Computed values

Task: estimate the r²SCAN+U shifted to the HSE06 gap result for Ca2HfO6V (P2_1/c, No. 14).
Answer: computed blueshift of the absorption onset from the bandgap 0.25 eV, lowest photon energy with direct absorption coefficient α_dir ≥ 10 μm⁻¹ 2.89 eV, optical absorption coefficient for vertical transitions at a wavelength of 589 nm 0.00 per μm and photovoltaic efficiency limit of a 0.5 μm film from direct optical transitions 6.3 %

Task: estimate the r2SCAN meta-GGA result for AsAu2Bi (R-3m, No. 166).
Answer: E_form 0.08 eV/atom

Task: estimate the r²SCAN+rVV10 result for Bi4InSe7 (P-3m1, No. 164).
Answer: reflectance at 450 nm 55 %, reflectance at 550 nm 47 %, reflectance at 633 nm 44 % and reflectance at 650 nm 44 %

Q: What does r²SCAN+rVV10 give for AsBa6I3Pt2 (C2/m, No. 12)?
A: The μ0M is 0.022 T and the spin polarization at EF is 1 %.